Simulation summary

one Sr atom on a free-standing trigonal-prismatic (1H) MoS2 monolayer lacking one S atom in the upper face and the S atom directly beneath it, where the atom settles on the sheet by r²SCAN+rVV10 → Bader charge of Sr 1.53 e, Hirshfeld moment of Sr 0.00 μB, net spin moment 0 μB, shortest Sr-S distance 3.18 Å, shortest Sr-Mo distance 3.30 Å
Sr interstitial in hydrogenated amorphous silicon carbonitride (a-SiCN:H, 39 at.% H), charge q = 0, average of all cells by r2SCAN (remark: the glass is a bond-switching model) → Bader charge of Sr (at the transition state of migration) 1.59 e, net spin moment (at the transition state of migration) 0 μB, distance from Sr to its nearest atom (at the transition state of migration) 2.20 Å, strain energy of the glass (at the transition state of migration) 5.42 eV
additional Sr atom in F-doped silica glass (SiOF) with 7% F, charge q = +2, average of all cells by r2SCAN (remark: the glass is a bond-switching model) → Bader charge of Sr (at the transition state of migration) 1.78 e, net spin moment (at the transition state of migration) 0 μB, distance from Sr to its nearest atom (at the transition state of migration) 2.43 Å, strain energy of the glass (at the transition state of migration) 1.48 eV
gaseous bis(cyclopentadienyl)strontium (SrCp2), Sr atom (bonded to 10 C), molecule in vacuo by r²SCAN on r²SCAN+rVV10 geometries → Bader charge of Sr (ground state) 1.53 e, Bader charge of Sr (with the core hole, counting its charge) 1.97 e
single Sr impurity in carbon-doped silicon oxide (SiCOH) with 25% CH2 bridging, charge q = +2, average of all cells by r2SCAN (remark: the glass is a bond-switching model) → Bader charge of Sr (at the transition state of migration) 1.71 e, net spin moment (at the transition state of migration) 0 μB, distance from Sr to its nearest atom (at the transition state of migration) 2.40 Å, strain energy of the glass (at the transition state of migration) 1.73 eV
one Sr atom on a free-standing graphene membrane with a N-substituted one-ring nanopore (6 C atoms missing, 6 rim atoms replaced by N), where the atom settles on the sheet by r²SCAN+rVV10 → Bader charge of Sr 1.70 e, shortest Sr-N distance 2.81 Å
tetragonal SrTiO3 (I4/mcm), interstitial H, charge +1, atom: Sr with 1 H at 2.43 Å and 12 O at 2.57 to 3.03 Å, 2.4 Å from the defect by r2SCAN → Bader charge of Sr (ground state) 1.62 e, change in the Bader charge of Sr (from the perfect crystal) -0.01 e
interstitial Sr in a-SiN:H with 20 at.% H, charge q = 0, average of all cells by r2SCAN (remark: the glass is a bond-switching model; the guest binds to a flaw of the glass in some cells) → Bader charge of Sr (at the start of migration) 1.60 e, net spin moment (at the start of migration) 0 μB, distance from Sr to its nearest atom (at the start of migration) 2.45 Å, strain energy of the glass (at the start of migration) 5.18 eV
single Sr adatom on a free-standing h-BN monolayer containing a single N vacancy, landing site for approach from below by r²SCAN+rVV10 → Bader charge of Sr 0.88 e, Hirshfeld moment of Sr 0.80 μB, net spin moment 1 μB, shortest Sr-B distance 2.74 Å, shortest Sr-N distance 2.80 Å